Simulation summary

AuBi2Te [R-3m], (11-20) slab, t_film = 6.3 Å by SOGGA → electron work function 4.3 eV
NbWMoS6 [P3m1], point defect Se_{S} (site 1 of 6), 1 out of 24 by r2SCAN+SOC (remark: doubtful: it includes the strain energy of another functional's geometry) → ΔE_sub 0.5 eV
CoNi2Sn4 [R-3m], point defect Al_{Ni}, with 25% aluminum by HSE06 → mean density of states in a window of roughly ±0.4 eV centred on EF 0.370 states/eV per atom
layered lithium niobite, point defect Ni_{Li}, 1 out of 8 by LAK (remark: doubtful: it includes the strain energy of another functional's geometry) → ΔE_sub 4.3 eV
TaMn4Rh [F-43m], point defect Ti_{Mn}, 1 out of 16 by PBEsol → ΔE_sub 0.2 eV
MgCu6Al [P-6m2], Hg substituting for Al, 1 in 6 by HSE03 → mean density of states in a window of roughly ±0.4 eV centred on EF 0.250 states/eV per atom
PdCoSb4 [P21/c] by HSE06 → volume per atom 21 Å3/atom
FePt4Pd4 [I4/mmm] by PBEsol → elastic modulus C13 199.4 GPa, elastic modulus C33 303.0 GPa, elastic modulus C44 107.5 GPa, maximum site-projected spin moment 3.284 μ_B, ν (Hill average) 0.346, longitudinal wave velocity of the polycrystalline aggregate 4.641 km/s
ScCoPtGa [F-43m], (110) slab, t_film = 6.5 Å by PBEsol → surface formation energy 1.6 J/m2
HfNb2P [Cmcm], (010) slab, t_film = 14.7 Å by r2SCAN+SOC → electron work function 3.8 eV
Hf2Nb2WC5 [R3m], point defect Si_{C} (next to 6 Hf), 1 out of 20 by r2SCAN → lattice constant a 3.220 angstrom, c 39.45 angstrom, average of the 6 shortest interatomic distances from the doping site 2.447 angstrom, relative variation of the volume per atom 2.660 %
Pb4CdSTe4 [R-3m], (11-20) slab, t_film = 4.4 Å by HSE06 → nearest-neighbor distance averaged over all atoms 2.879 angstrom, slab thickness d between the centres of the outermost atoms 2.637 angstrom, shortest interatomic distance 2.693 angstrom
Cs2BiF6 [P-3m1], neutral point defect F_{i}, 27-atom host supercell by PBEsol (remark: doubtful: the average over energy may be far from the value at the Fermi level itself, and can even change the other way) → mean density of states in a window of roughly ±0.4 eV centred on EF 0.211 states/eV per atom
Sc3Ru2IrAl3 [P-62m], (10-10) slab, t_film = 11.7 Å by LDA → mean density of states in a window of roughly ±0.2 eV centred on EF 0.464 states/eV per atom
ZrI2Cl [Amm2], point defect S_{I} (site 2 of 3), 1 out of 16 by LDA → calculated energy of the lowest unoccupied state relative to the highest occupied state 0.000 eV
Ta5Nb2Ni6 [R-3m], (10-11) slab, t_film = 4.2 Å by PBEsol → mean density of states in a window of roughly ±0.2 eV centred on EF 1.076 states/eV per atom
Sc4Pd2AgGa [R-3m], neutral point defect Ag_{Sc} (14-fold site), 32-atom host supercell by PBEsol → mean density of states in a window of roughly ±0.4 eV centred on EF 0.692 states/eV per atom
Sn3Si4 [C2/m], neutral point defect Sn_{Si} (site 4 of 4), 42-atom supercell, Si-rich conditions by PBEsol → formation energy E_f -0.7 eV
NiAg2Al4 [I4mm], (100) slab, t_film = 5.7 Å by PBEsol (remark: doubtful: the cells may differ in a second way, such as a distortion that only some of them made, so their differences needn't come from the stated change) → slab thickness d between the centres of the outermost atoms 5.253 angstrom
La2Pt3AuSi4 [P-4m2] by r2SCAN → mean density of states in a window of roughly ±0.4 eV centred on EF 0.407 states/eV per atom
RuRh5Al6 [Immm], (001) slab, t_film = 6.3 Å by HSE06 → calculated E_gap 0.0 eV
In4GaAs2Sb3 [Imm2], (100) slab, t_film = 8.9 Å by PBEsol → surface formation energy 0.4 J/m2
Fe6Co [I4/mmm], (101) slab, t_film = 8.3 Å by PBEsol → net magnetic moment μ 2.5 Bohr magnetons per atom
Ra2Sr4NiPdO10 [C2/m] by PBEsol → ΔEf -2.1 eV/atom